Computed values

Q: What does r2SCAN+rVV10 give for Zn3MnTe4 (space group P-43m, #215) (T/K = 300)?
A: The 50% quantile of the κL-weighted phonon frequency distribution for a 100 nm grain size is 47 cm^-1 and the 90% quantile of the κL-weighted phonon frequency distribution for a 100 nm grain size is 94 cm^-1.

Q: What does DFT (r2SCAN) give for La2O2(CN2) (lanthanum dioxymonocyanamide) (space group P-3m1, #164) (T/K = 300)?
A: The 50% quantile of the κL-weighted phonon frequency distribution for a 100 nm grain size is 83 cm^-1 and the 90% quantile of the κL-weighted phonon frequency distribution for a 100 nm grain size is 159 cm^-1.

Q: What does DFT (r2SCAN) give for NiCr2Se4 (space group C2/m) (at 600 K)?
A: The 50% quantile of the κL-weighted phonon frequency distribution for a 100 nm grain size is 72 cm^-1 and the 90% quantile of the κL-weighted phonon frequency distribution for a 100 nm grain size is 141 cm^-1.

Q: What does DFT (r2SCAN) give for CeTi2O6 (space group C2/c, #15) (T/K = 300)?
A: The 50% quantile of the κL-weighted phonon frequency distribution for a 100 nm grain size is 75 cm^-1 and the 90% quantile of the κL-weighted phonon frequency distribution for a 100 nm grain size is 310 cm^-1.

Task: estimate the DFT (r2SCAN) result for AgCuPtO4 (space group C2/m) (at 600 K).
Answer: 50% quantile of the κL-weighted phonon frequency distribution for a 100 nm grain size 62 cm^-1 and 90% quantile of the κL-weighted phonon frequency distribution for a 100 nm grain size 261 cm^-1

Task: estimate the DFT (r2SCAN) result for KHoW2O8 (space group C2/c) (at 300 K).
Answer: 50% quantile of the κL-weighted phonon frequency distribution for a 100 nm grain size 64 cm^-1 and 90% quantile of the κL-weighted phonon frequency distribution for a 100 nm grain size 350 cm^-1

Task: estimate the DFT (r2SCAN) result for AgMnIn4S8 (space group R3m) (at 600 K).
Answer: 50% quantile of the κL-weighted phonon frequency distribution for a 100 nm grain size 35 cm^-1 and 90% quantile of the κL-weighted phonon frequency distribution for a 100 nm grain size 117 cm^-1

Task: estimate the r2SCAN+U result for Ba2NiFe10Sn2O22 (space group P-3m1, #164) (T/K = 300).
Answer: 50% quantile of the κL-weighted phonon frequency distribution for a 100 nm grain size 72 cm^-1 and 90% quantile of the κL-weighted phonon frequency distribution for a 100 nm grain size 264 cm^-1

Q: What does r2SCAN+rVV10 give for ordered Y2Te0.5Se2.5 (space group C2/m, #12) (T/K = 600)?
A: The 50% quantile of the κL-weighted phonon frequency distribution for a 100 nm grain size is 55 cm^-1 and the 90% quantile of the κL-weighted phonon frequency distribution for a 100 nm grain size is 136 cm^-1.

Task: estimate the DFT (r2SCAN) result for Y3NiAlS7 (space group P63) (at 600 K).
Answer: 50% quantile of the κL-weighted phonon frequency distribution for a 100 nm grain size 47 cm^-1 and 90% quantile of the κL-weighted phonon frequency distribution for a 100 nm grain size 116 cm^-1

Task: estimate the DFT (r2SCAN) result for BiIn2IrO8 (space group Cmmm) (at 600 K).
Answer: 50% quantile of the κL-weighted phonon frequency distribution for a 100 nm grain size 83 cm^-1 and 90% quantile of the κL-weighted phonon frequency distribution for a 100 nm grain size 211 cm^-1

Task: estimate the r2SCAN+U result for MnGaTeO6 (space group C2/c, #15) (T/K = 300).
Answer: 50% quantile of the κL-weighted phonon frequency distribution for a 100 nm grain size 94 cm^-1 and 90% quantile of the κL-weighted phonon frequency distribution for a 100 nm grain size 267 cm^-1